Computed values

Q: What does DFT-HSE06 give for the (10-10) face of kotulskite (palladium monotelluride) (space group P63/mmc) (film 3.6 angstroms in thickness) (remark: doubtful: it includes the strain energy of another functional's geometry)?
A: The surface energy per unit area is 0.26 J/m².

Q: What does DFT (LDA) give for the (100) FeTlS2 surface (space group C2/m) (film 15.1 angstroms in thickness) (remark: not the ground state; doubtful: it includes the strain energy of another functional's geometry)?
A: The surface energy per unit area is 0.34 J/m².

Q: What does DFT-HSE06 give for the (11-20) CuGePS surface (space group R3m) (film 9.3 angstroms in thickness) (remark: doubtful: it includes the strain energy of another functional's geometry)?
A: The surface energy per unit area is 0.63 J/m².

Q: What does DFT-r2SCAN give for the (001) scheelite yttrium lithium fluoride surface (film 5.3 angstroms in thickness)?
A: The surface energy per unit area is 0.81 J/m².

Q: What does DFT-PBEsol give for the (101) Pd2Nb3 surface (space group I4/mmm) (film 11.0 angstroms in thickness)?
A: The surface energy per unit area is 2.56 J/m².

Q: What does DFT-PBEsol give for the (10-10) PtV3Zr2 surface (space group P63/mmc) (film 8.8 angstroms in thickness)?
A: The surface energy per unit area is 2.55 J/m².

Q: What does DFT-r2SCAN give for the (010) NiMoSi surface (space group Pnma) (film 9.0 angstroms in thickness)?
A: The surface energy per unit area is 2.79 J/m².

Q: What does DFT-HSE06 give for the (10-10) surface of IrRh2CoAl4 (space group R-3m) (4.8 Å film) (remark: doubtful: it includes the strain energy of another functional's geometry)?
A: The surface energy per unit area is 2.20 J/m².

Task: estimate the optB88-vdW result for the (101) Al4Y5La surface (space group P4/mmm) (film 10.5 angstroms in thickness) (remark: doubtful: it includes the strain energy of another functional's geometry).
Answer: surface energy per unit area 1.30 J/m²

Q: What does DFT-HSE06 give for the (100) Cu2Pd5Sb surface (space group I4/mmm) (film 6.1 angstroms in thickness) (remark: doubtful: it includes the strain energy of another functional's geometry)?
A: The surface energy per unit area is 1.32 J/m².

Task: estimate the DFT-r2SCAN result for the (100) Sr3BaSb2O surface (space group I4mm) (film 7.4 angstroms in thickness).
Answer: surface energy per unit area 0.83 J/m²

Task: estimate the DFT-r2SCAN result for the (11-20) CuAuBa2As2 surface (space group P-6m2) (film 4.4 angstroms in thickness).
Answer: surface energy per unit area 0.65 J/m²

Task: estimate the DFT-PBEsol result for the (110) CuPdYLa surface (space group F-43m) (film 5.0 angstroms in thickness).
Answer: surface energy per unit area 0.86 J/m²

Task: estimate the DFT-HSE06 result for the (010) AgH3NBr surface (space group P21/m) (film 11.8 angstroms in thickness).
Answer: surface energy per unit area 0.07 J/m²

Q: What does DFT-HSE06 give for the (100) surface of Sc2Mn2Ga2C (space group C2/m) (13.0 Å film) (remark: doubtful: it includes the strain energy of another functional's geometry)?
A: The surface energy per unit area is -1.19 J/m².

Task: estimate the DFT-HSE06 result for the (100) Ni2YLa2B2N3 surface (space group I4/mmm) (film 3.6 angstroms in thickness) (remark: doubtful: it includes the strain energy of another functional's geometry).
Answer: surface energy per unit area 1.41 J/m²

Task: estimate the r2SCAN+D3(BJ)-ATM result for the (11-20) surface of Ba4SiGe (space group R-3m) (8.3 Å film).
Answer: surface energy per unit area 0.58 J/m²

Q: What does DFT-r2SCAN give for the (100) surface of Sc2Ag2Al (space group Cmmm) (8.8 Å film)?
A: The surface energy per unit area is 1.41 J/m².

Q: What does MACE-MPA-0 (machine-learned potential) give for the (110) AlCr5 surface (space group P4/mmm) (film 8.1 angstroms in thickness)?
A: The surface energy per unit area is 2.52 J/m².

Q: What does rev-vdW-DF2 give for the (001) rock-salt tantalum monocarbide surface (space group Fm-3m) (film 11.1 angstroms in thickness) (remark: doubtful: it includes the strain energy of another functional's geometry)?
A: The surface energy per unit area is 1.98 J/m².
Measurements on TaC (phase not stated) find a mean surface energy of 1.29 J/m² (1373 K).

Task: estimate the PET-OMAD-S (machine-learned potential) result for the (110) W3Ta2 surface (space group P4/mmm) (film 9.0 angstroms in thickness).
Answer: surface energy per unit area 3.19 J/m²

Task: estimate the DFT-r2SCAN result for the (11-20) V4GeSiN2 surface (space group P-6m2) (film 4.4 angstroms in thickness).
Answer: surface energy per unit area 1.96 J/m²

Task: estimate the SevenNet-l3i5+D3(BJ) (machine-learned potential) result for the (100) TaAsO5 surface (space group P4/n) (film 10.0 angstroms in thickness).
Answer: surface energy per unit area 1.32 J/m²

Q: What does DFT-HSE06 give for the (001) beta-Cu4Ti surface (film 19.2 angstroms in thickness) (remark: doubtful: it includes the strain energy of another functional's geometry)?
A: The surface energy per unit area is 1.81 J/m².

Task: estimate the DFT-PBEsol result for the (001) surface of VRh (space group P2/m) (19.5 Å film).
Answer: surface energy per unit area 2.65 J/m²

Task: estimate the DFT-PBEsol result for the (010) surface of Mg2Cd2STe3 (space group Cm) (8.9 Å film).
Answer: surface energy per unit area 0.32 J/m²

Q: What does MACE-MPA-0 (machine-learned potential) give for the (100) PdCs2H4 surface (space group P42/mnm) (film 15.3 angstroms in thickness)?
A: The surface energy per unit area is 0.26 J/m².

Q: What does DFT-PBEsol give for the (010) Ti2FeSi2 surface (space group C2/m) (film 7.5 angstroms in thickness)?
A: The surface energy per unit area is 2.72 J/m².

Q: What does DFT-HSE06 give for the (001) germania surface (space group C2/m) (film 10.6 angstroms in thickness)?
A: The surface energy per unit area is 0.58 J/m².

Task: estimate the MACE-MPA-0 (machine-learned potential) result for the (101) surface of Y2ScCu3 (space group P4/mmm) (12.7 Å film).
Answer: surface energy per unit area 1.29 J/m²

Task: estimate the PET-OMAD-S (machine-learned potential) result for the (10-10) NiAs-type cobalt monosulfide surface (space group P63/mmc) (film 14.3 angstroms in thickness).
Answer: surface energy per unit area 0.56 J/m²

Q: What does HISS+SOC give for the (100) surface of BaIr2As2 (space group I4/mmm) (8.1 Å film) (remark: doubtful: it includes the strain energy of another functional's geometry)?
A: The surface energy per unit area is 0.84 J/m².